DFT results

Formula  System  Method  Remark  Base-10 logarithm of the equilibrium constant at 25 °C
reaction [TaO(H3SiO4)(OH)3(H2O)]⁻ + H4SiO4 ⇌ [Ta(H3SiO4)2(OH)4]⁻ + H2O in aqueous solution  ligand, in any protonation state: silicate  ωB97M-V/C-PCM//B3LYP-D4 with no outer waters  not checked against measurements, and ωB97M-V/SMD's mean absolute error on binding constants is 9.3 log units  7.3
the aqueous equilibrium [Zr(OH)4(H2O)2] + C6H15NO3 ⇌ [Zr(C6H12NO3)(OH)(H2O)] + 4 H2O  ligand, in any protonation state: triethanolamine  r2SCAN-D4/SMD//B3LYP-D4 with 12 explicit outer waters  not checked against measurements, and ωB97M-V/SMD's mean absolute error on binding constants is 2.5 log units  4.7